short-circuited W(110)/Hf₀.₅Zr₀.₅O₂(001)/W(110) capacitor with a polar Pca2_1 film, 8 cation planes thick, ordered alloy, bcc W strained to fit the film, abrupt single-domain model, polarization counted from cubic fluorite, with 1 O added for each outermost cation at its top interface, polarized away from the top interface by r2SCAN+rVV10 (remark: not checked against measurements) -> Δ(E_CBM − E_F) at the top interface relative to the stoichiometric termination 0.49 eV
short-circuited Mo(110)/Hf₀.₅Zr₀.₅O₂(001)/Mo(110) capacitor with a polar Pca2_1 film, 8 cation monolayers of ordered alloy, misfit taken up by straining the bcc Mo, abrupt interfaces, no domain walls, 1/2 ML of H added at the top interface (ML = one per outermost cation), upward polarization referred to cubic fluorite by TASK on r2SCAN+rVV10 geometries (remark: not checked against measurements) -> Δ(E_CBM − E_F) at the top interface relative to the stoichiometric termination 0.44 eV
short-circuited Ru(0001)/Hf₀.₅Zr₀.₅O₂(111)/Ru(0001) capacitor with a polar Pca2_1 film, single-domain ordered-alloy slab with 6 cation planes, hexagonal close-packed ruthenium strained to match it, abrupt contacts, P = 0 for cubic fluorite, nitrogen excess of 1/2 per outermost cation at the top contact, P directed away from it by RPBE on r2SCAN+rVV10 geometries (remark: not checked against measurements) -> Δ(E_CBM − E_F) at the top interface relative to the stoichiometric termination 0.27 eV
a shorted capacitor of wurtzite Al0.67Sc0.33N (0001) between Al(111) electrodes, 8 cation planes thick, ordered alloy with zigzag chains of the rarer cation, fcc Al strained to fit the film, abrupt single-domain model, with 2/3 N added for each outermost cation at its top interface, polarized away from the top interface by LDA on r2SCAN+rVV10 geometries (remark: not checked against measurements; an electrode reconstructed; an electrode reconstructed in the reference capacitor) -> Δ(E_CBM − E_F) at the top interface relative to the stoichiometric termination -0.04 eV